{"formula": "unsupported 6-cation-layer Hf0.5Zr0.5O2 (100) slab cleaved from the monoclinic P21/c phase", "case": "clean slab, biaxial strain ε = -1.5%, Hf planes alternating with Zr planes", "xc": "r2SCAN+rVV10", "remark": "not checked against measurements", "surface energy (mean of both faces, relative to the equally strained crystal) [J/m2]": 2.1, "energy relative to the bulk monoclinic (P21/c) phase without strain [meV per cation]": 606.7, "energy of the equally strained crystal that it was cut from relative to the bulk monoclinic (P21/c) phase without strain [meV per cation]": 19.3, "magnitude of the difference between its faces' vacuum levels [eV]": 0.00}